Calculated properties

| crystal | symmetry | case | functional | electron affinity [eV] |
|---|---|---|---|---|
| spinel In2O4Zn | - | (111) surface, outermost layer a half-occupied layer of In, subsurface Zn, from the bulk band edges | r²SCAN | 3.91 |
| YCrO3 | Pnma | (001) surface, ending in O over 2 O and Y, from the bulk band edges | HSE | 1.26 |
| ordered Cd0.75Zn0.25O | Pmn21 | (010) surface, outermost layer Cd2O2, subsurface CdZnO, from the bulk band edges | HSE | 5.08 |
| cubic K2O3Sn2 | - | (211) surface, outermost layer O (out of KSnO), subsurface Sn, from the bulk band edges | r²SCAN | 1.74 |
| Cu2KS4V | Ama2 | (010) surface, outermost layer S, subsurface K, from the bulk band edges | r²SCAN | 3.29 |
| chalcopyrite AgAlS2 | - | (101) surface, outermost layer S, subsurface Al, from the bulk band edges | HSE | 3.80 |
| BiO3Sc | C2/m | (001) surface, outermost layer O, subsurface Bi, from the bulk band edges | r²SCAN | 2.71 |
| F4In2Mg | C2/c | (010) surface, outermost layer 2 In, subsurface 2 F and MgF2, from the bulk band edges | r²SCAN | 2.93 |